| crystal | symmetry | functional | remark | energy of mixing ΔE_mix (reference states: Ag3SbTe4 and Cu3SbTe4, both in space group C2/m) [meV/atom] |
|---|---|---|---|---|
| Cu2AgSbTe4 | C2/m | MACE-MPA-0 (machine-learned potential) | doubtful: the cell and its end members may not have kept one structure | 14.87 |